Formula; System; Method; Remark; Binding energy of occupied level 20 counted down from the HOMO, degenerate levels counted once [eV]
gaseous In(dmp); name: (3-dimethylaminopropyl)indium; G0W0@ωB97X-D3(BJ)//ωB97X-D3(BJ); not checked against measurements; 29.1